First-principles data

Q: What does DFT (r2SCAN) give for NbS (niobium(II) sulfide) in #129 (remark: doubtful)?
A: The average Fermi velocity is 4.679 10⁵ m/s.

Task: estimate the DFT (r2SCAN) result for Hf2Sn in #139 ((001) plane strained biaxially by -1.5%).
Answer: average Fermi velocity 3.506 10⁵ m/s, ΔE vs. the undeformed cell 6.612 meV/atom and avg. in-plane stress (+ = tension) -3.324 GPa

Task: estimate the hybrid DFT (HSE06) result for HfPo in Fm-3m (remark: doubtful).
Answer: average Fermi velocity 6.192 10⁵ m/s

Task: estimate the TASK result for AgInSTe in #160 (remark: doubtful).
Answer: average Fermi velocity 2.814 10⁵ m/s